Within LAK on r²SCAN geometries, an O atom (bonded to 2 In and 1 Zn; 3.62 Å from the defect) at interstitial H (charge -1; as a hydroxyl; nearest metals Zn at 2.3 Å, In at 2.6 Å, In at 2.7 Å, In at 2.8 Å and Ga at 2.9 Å) in a-InGaZnO$_4$ at a low density of 4.75 g/cm³ (remark: such values missed their lab check; a learned potential made the glass; metals trap two of the electrons, and in HSE06 such forms are almost never as stable as charge +1; includes a lasting rearrangement of the glass) is found to have a quadrupole coupling C_Q of ¹⁷O of 4.08 MHz.
Within r²SCAN on r²SCAN+rVV10 geometries, a C atom (in C5H9O2; bonded to 3 H and C; one of 3 alike) of reacted tBuCOOH (split into C5H9O2 (on Zr) and H (on O)) on hydroxylated m-ZrO$_2$($\bar{1}$11) at a bridging OH coverage of 4.5 nm⁻² (θ = 0.75 nm⁻²) (remark: other products may be lower) is found to have a Bader charge of C (ground state) of -0.03 e, a Bader charge of C (with the core hole, counting its charge) of -1.10 e, an adsorbate's gain of Bader electrons with the core hole (which overstates the charge transfer) of 0.09 and a range of the initial-state C 1s shifts over the like atoms (highest less lowest) of 0.17 eV.
The (0001) I2 intrinsic stacking fault in SiC (P6$_3$mc) was studied in PBEsol on r²SCAN geometries, where its fault energy equals -32.6 mJ/m².
Within RPBE, a substitutional cobalt dopant in bcc Fe (Im$\bar{3}$m) (remark: this method missed its lab check) is found to have a relaxation volume of 1.4 Å³, a slope of the formation energy with tensile biaxial strain in the (110) plane of -17 meV/% and a slope of the formation energy with tensile strain under uniaxial stress along [100] of -5 meV/%.
Within BEEF-vdW on rescaled rev-vdW-DF2 geometries, I in place of one Si atom 0.3 Å below the Si-terminated C49-TiSi2(021) surface (axes a < c < b, I relaxes off the site) (remark: the same calculation in rev-vdW-DF2 missed its lab check on pure metals; the real surface would probably be partly covered by its own adatoms) is found to have a substitution energy (I taken from gaseous HI minus ½ H2, Si returned to solid Si) of -1.05 eV and a segregation energy (from the like site 5.1 Å deep, negative if this site is favored) of -4.49 eV.
Within r²SCAN on r²SCAN+rVV10 geometries, a free-standing (112) film of 8 cation layers cut from tetragonal (P42/nmc) HfO2 (indexed on a 3.6 × 3.6 × 5.2 Å cell, with 1 × (O added as a peroxide) on each face per 36 Å² cell) (remark: not checked against measurements) is found to have a surface energy (mean of both faces, relative to the crystal and free O2 at 0 K) of 1.55 J/m², an energy relative to the bulk monoclinic (P21/c) phase and free O2 at 0 K of 587.4 meV per cation, an energy of the crystal that it was cut from relative to the bulk monoclinic (P21/c) phase of 147.5 meV per cation, an energy change from the bare film (per O added as a peroxide, taking up O2, negative if favorable) of -0.644 eV and a magnitude of the difference between its faces' vacuum levels of 1.07 eV.
Within r²SCAN+rVV10, NiCp2 adsorbed on Si(100)-(2×1), with one Cl on each dimer atom (coverage 0.85 per nm², intact) (remark: the gap nearly closes, so it's sensitive to the cell and method) is found to have a shortest nonbonded distance from adsorbate H to surface Cl of 2.92 Å and a largest change in Ni-C bond length on adsorption of -0.020 Å.
Within PBE0-D3(BJ)//ωB97X-D3(BJ), the process WCl$_3$Br$_2$(g) + e⁻ → WCl$_3$Br(g) + Br⁺(g) + 2e⁻ (remark: not checked against measurements) is found to have a thermochemical threshold energy at 0 K of 13.89 eV.
Gallium on the indium site in bixbyite In$_2$O$_3$ (6-fold O-coordinated In site, mean distance 2.18 Å, total magnetic moment 1 μB for q = +1 and 0 μB for q = 0) was studied in HSE, where its mass-weighted displacement ΔQ between the charge states (+1/0) equals 2.93 amu^½ Å and its largest displacement of an atom between the charge states (+1/0) equals 0.21 Å.
Randomly placed Mo vacancies in Mo3Si (Pm-3n) (6.2 per 100 lattice sites, or 8% of the Mo sites) was studied in LDA on PBEsol geometries, where its density of states at the Fermi level equals 0.55 states/(eV atom).
Within HSE06 on r²SCAN geometries, a Zn atom (bonded to 4 O; 3.65 Å from the defect) at interstitial H (charge +1; as a hydroxyl; nearest metals Zn at 2.5 Å, Zn at 2.5 Å, Zn at 2.5 Å, Zn at 2.6 Å and Zn at 2.7 Å) in amorphous indium-zinc oxide (1:3 In:Zn) (remark: such values missed their lab check; a learned potential made the glass) is found to have a quadrupole coupling C_Q of ⁶⁷Zn of -13.1 MHz.
An In atom (bonded to 6 O at 2.07 to 2.31 Å) (the higher in coupling of 2 such) in amorphous indium-zinc oxide (1:1 In:Zn) (melt-quench model no. 2, without defects) was studied in HSE06 on r²SCAN geometries (remark: such values missed their lab check, which had only other elements; a learned potential made the glass), where its quadrupole coupling C_Q of ¹¹⁵In equals 201 MHz.
A nitrogen vacancy next to a hydrogen interstitial in sinoite (Si$_2$N$_2$O) (charge +1, spin 1/2, about C1 symmetry, nucleus: Si with 1 O at 1.66 Å and 3 N at 1.71 to 1.72 Å, 3.1 Å from the atom with the most spin) was studied in HSE (remark: this charge is never the stable one; the isotropic part lacks core polarization), where its principal ²⁹Si hyperfine value (smallest in size) equals -13.9 MHz, its principal ²⁹Si hyperfine value (middle in size) equals -13.9 MHz and its principal ²⁹Si hyperfine value (largest in size) equals -18.3 MHz.
The reaction In (adatom) + Al (top layer) → In (top layer) + Al (adatom) (an adatom's exchange into the top layer) on unpassivated clean AlN(11$\bar{2}$0) surface (surface cell area 1.07 nm²) was studied in rev-vdW-DF2//r²SCAN+rVV10 (remark: not checked against measurements), where its reaction energy equals 3.19 eV and its reaction energy (to the product, at the best site found) equals 2.77 eV.
Within rev-vdW-DF2, Ta(NH)Cl$_4$ adsorbed on the nitrogen-terminated (10$\bar{1}$1) face of epsilon-phase TaN (remark: a bond is so stretched that an adsorbate may be little more than its pieces; some starts fell apart, so it may be short-lived) is found to have a shortest bond from adsorbate Ta to surface N of 2.01 Å, a shortest bond from adsorbate Ta to surface Ta of 2.83 Å, a shortest bond from adsorbate Cl to surface Ta of 2.39 Å, a shortest bond from adsorbate N to surface Ta of 2.19 Å, a longest Ta-Cl bond length within the adsorbate of 2.66 Å and a Ta-N bond length within the adsorbate of 1.99 Å.
Within r²SCAN molecular dynamics, the recoil ejection of Si from the surface of bare α-quartz SiO2(0001), closed by siloxane bridges (Si atom 0.63 Å below the topmost atom, with 4 Si-O bonds to the surface, recoil along the outward surface normal, 1.44 nm² cell, 0 K) (remark: not checked against measurements) is found to have an outward kinetic energy left to the Si once it has escaped (estimated after a recoil of 26.31 eV) of 0.77 eV and an outward kinetic energy left to the Si once it has escaped (estimated after a recoil of 29.42 eV) of 4.76 eV.
The reaction GeCl2(g) → GeCl2* (addition to dangling bonds; the Ge atom bridges the two sites) at the two atoms of one dimer (bare Ge and bare Ge) on otherwise H-covered Ge(001)-2×1 (2.56 nm² cell) was studied in r²SCAN+rVV10 (remark: this method missed its lab check on barriers; no saddle was found; the barrier from the intact adsorbed state is unknown), where its activation barrier (from the start of the path) equals 0.00 eV.
Au4Al (P213) (r2SCAN structure) was studied in HSE, where its product ρλ of resistivity and mean free path (constant mean free path) equals 21.8 ×10⁻¹⁶ Ω m².
Within r²SCAN, Pd/Si-terminated Fe2P-type Pd2Si(10-10) with a flat, clean surface (1×1 lateral periodicity) is found to have a relaxation of the top interlayer spacing (negative if it contracts) of -6.7 %.
Within ωB97M-V/SMD//B3LYP-D4, the aqueous cleavage of the Ga-N bond of Ga(OH)2(H2O)-NH2 (a cluster model of GaN) by HBr (3 further explicit waters, etchant at 1 mol/L, its parts already together, a path on which the metal first binds the new group) (remark: this method missed its lab check; the change with temperature is unreliable; the metal has fewer neighbors than in many solids, so may react far more easily than its film; the metal may hold too few waters; ωB97M-V's barriers on metals are below measured ones) is found to have a Gibbs energy barrier at 80 °C (largest rise from the reactants or any minimum reached first) of 39.9 kJ/mol and a log10 of the Eyring rate per bond in s⁻¹ (80 °C, 1 mol/L of preassociated etchant) of 7.0.
The reaction Hf(NMe2)4 → Hf(NMe2)3* + NMe2* (Hf(NMe2)4 = tetrakis(dimethylamido)hafnium) at a full inhibitor layer of bis(dimethylamino)dimethylsilane (bound by SiMe2(NMe2)2 + H* → SiC4H12N* + C2H7N; 1.4 per nm²) on OH-covered Cu$_2$O(100) (5.6 bridging OH per nm²), a model for native Cu oxide (1.43 nm² surface unit cell) was studied in r²SCAN+rVV10 (remark: not checked against measurements; from a constrained structure, not a true saddle), where its transition-state energy (relative to the separated reactants) equals 1.12 eV and its activation barrier (from the adsorbed state) equals 2.16 eV.
Within HISS, interstitial H in amorphous In-Ga-Zn oxide (In:Ga:Zn = 4:2:3) (mean over samples) (remark: a learned potential made the glass; not checked against measurements) is found to have a transition level below conduction band (+1/-1, between each charge's most stable site, counting only the hydride at -1) of -0.60 eV.
Within HSE06 on r²SCAN geometries, an O atom (bonded to 2 In and 1 Ga; 2.69 Å from the defect) at an O vacancy (charge +2; the missing O was bonded to 3 In and 1 Ga; nearest metals In at 2.4 Å, In at 2.4 Å, In at 2.7 Å, Ga at 3.0 Å and Ga at 3.5 Å) in amorphous In-Ga oxide (In:Ga = 3:1) (remark: such values missed their lab check; a learned potential made the glass; includes a lasting rearrangement of the glass) is found to have a quadrupole coupling C_Q of ¹⁷O of 5.68 MHz.
Within r²SCAN, Al-site Co at the (111) ISF in Al (Fm$\bar{3}$m) is found to have a distance from Co to its nearest atom (on the site nearest the fault plane) of 2.673 Å, a distance from Co to its nearest atom (far from the fault) of 2.731 Å and a relaxation volume (far from the fault) of -10.7 Å³.
wurtzite ZnO with Ca on 8.33% of the cation sites ((0001) film at -3% biaxial strain, one quasi-random Zn44Ca4O48 cell, single domain) was studied in r²SCAN (remark: not checked against measurements), where its piezoelectric constant e33 equals 0.96 C/m², its piezoelectric constant e31 equals -0.79 C/m², its piezoelectric constant e15 equals -0.62 C/m² and its piezoelectric constant e31,f of a clamped film equals -1.26 C/m².
the reaction MoCl4* + SiCl3* → MoCl3* + SiCl4* on Si-terminated hexagonal MoSi2(10-11) was studied in r²SCAN+rVV10//rev-vdW-DF2 (remark: this method puts whole depositions too far uphill; the surface itself rearranges), where its reaction energy (each species adsorbed separately) equals -0.20 eV.
Within ωB97M-V/SMD//B3LYP-D4, the third intermediate in the aqueous cleavage of the Si-O bond of SiF3-OSiH3 (a cluster model of SiO2) by HCl (3 further explicit waters, etchant at 1 mol/L, its parts already together, associative path; at this point: adduct) is found to have a Si-O Wiberg bond order (bond to the leaving group) of 0.40, an intrinsic atomic orbital charge on the central Si of 1.84 e, an intrinsic atomic orbital charge on the leaving O of -0.83 e and a Si-Cl Wiberg bond order (new bond) of 0.67.
A surface N atom (bonded to 2 H and Si, and to Hf of the adsorbate; donating an H bond to N; 0.1 Å above the adsorbate-free surface's top heavy atom) beside intact adsorbed Hf(OiPr)4 on β-Si$_3$N$_4$(0001) slab terminated by 6.0 NH$_2$ and 6.0 NH per square nanometer of surface (θ = 0.67 nm⁻²) was studied in r²SCAN ΔSCF on r²SCAN+rVV10 geometries (remark: its lab check passed, but had no case like this), where its core-level N 1s binding energy (from the vacuum level of the adsorbate-free surface, calibrated to one measured line) equals 402.47 eV, its core-level N 1s binding-energy shift (relative to the substrate's own line) equals 2.05 eV, its initial-state part of the N 1s shift (relative to the substrate's own line) equals 1.37 eV and its final-state (screening) part of the N 1s shift (relative to the substrate's own line) equals 0.68 eV.
a freestanding Hf$_{0.5}$Zr$_{0.5}$O$_2$ membrane with (001) faces and 4 cation layers, derived from the centrosymmetric Pbcn polymorph (5.0 x 5.7 x 5.2 Å reference cell for hkl, interleaved Hf and Zr planes, uncovered surfaces) was studied in r²SCAN+rVV10 (remark: not checked against measurements), where its surface stress along the cell's 4.95 Å edge (positive if tensile) equals 1.09 N/m, its surface stress perpendicular to the cell's 4.95 Å edge (positive if tensile) equals -1.61 N/m and its magnitude of the shear surface stress along the cell's 4.95 Å edge equals 0.02 N/m.
an MFM capacitor at V = 0 (film: Pca21 HfO$_2$ (001), both electrodes: Nb (110)) (single-domain ferroelectric 8 cation planes thick, misfit taken up by straining bcc Nb, abrupt interfaces, taking P = 0 for cubic fluorite) was studied in PBEsol on r²SCAN+rVV10 geometries (remark: the same calculation in r2SCAN+rVV10 missed its lab check; includes any change in the interface's bonding), where its change in the electron barrier on polarization switching (pointing away from the electrode minus toward it) equals -0.22 eV.
the fluorite-type CoSi$_2$(111)/B (8.2 nm⁻²)/CoSi$_2$(111) junction with both leads Si-terminated (sequence given from the bottom, parallel close-packed rows, twinned leads) was studied in LAK + Landauer transport (remark: the same calculation in r2SCAN missed its lab check on sharp joins of pure metals; an idealized interface), where its specific resistance equals 1.33 fΩ m², its mean electron reflection probability equals 52.3 % and its Landauer conductance per area equals 0.3922 ×10¹⁵ S/m².
Within r²SCAN, an In atom (bonded to 5 O; 2.65 Å from the defect) at an O vacancy (charge +2; the missing O was bonded to 1 In and 2 Ga; nearest metals Ga at 2.2 Å, In at 2.6 Å, Ga at 3.0 Å, Zn at 3.4 Å and In at 3.5 Å) in amorphous In-Ga-Zn oxide (In:Ga:Zn = 1:3:2) (remark: not checked against measurements; a learned potential made the glass; includes a lasting rearrangement of the glass; without the cell's charged background, about 0.2 eV higher per unit of positive charge; with the core hole its sign may differ) is found to have an initial-state In 1s binding-energy shift (relative to its element's mean in the defect-free film) of 0.54 eV and an initial-state In 1s binding-energy shift (relative to the same atom without the defect) of 0.24 eV.